Simulation summary

Task: estimate the rVV10 result for a neutral Se vacancy (site 5 of 5) in Mo4SSe5Te2 [P1] (24-atom cell) (remark: doubtful: it relaxed to a cell whose proportions differ from the given one's by over 8%).
Answer: calculated gap between filled and empty levels 0.000 eV

Q: What does PBEsol give for a neutral Zr vacancy (V_Zr) (site 2 of 3) in Zr5S8 [C2/m] (cell size N_atoms = 26)?
A: The density of states within about 0.4 eV of the Fermi level is 0.326 states/eV per atom.